{"formula": "Nb2MoVSe8", "sg": "Pm", "xc": "DFT-PBEsol", "remark": "doubtful", "mean atomic volume [Å^3/atom]": 19.8}
{"formula": "PtRu3", "sg": "R-3m", "case": "-3% uniaxial strain along [1-100]", "xc": "DFT-PBEsol", "mean atomic volume [Å^3/atom]": 13.6}